DFT results

Cr impurity in Cu at T = 600 K by r²SCAN => free energy of segregation to grain boundaries -0.309 eV, segregation energy at the deepest site -0.399 eV, volume added per dissolved atom 3.88 Å³
Si impurity in Cu at T = 500 K by r²SCAN => free energy of segregation to grain boundaries -0.423 eV, segregation energy at the deepest site -0.515 eV, volume added per dissolved atom 0.768 Å³
Ti impurity in Pt at T = 750 K by r²SCAN => free energy of segregation to grain boundaries 0.025 eV, segregation energy at the deepest site -0.182 eV, volume added per dissolved atom -0.824 Å³
Sr impurity in Cu at T = 550 K by r²SCAN => free energy of segregation to grain boundaries -1.96 eV, segregation energy at the deepest site -2.33 eV, volume added per dissolved atom 20.6 Å³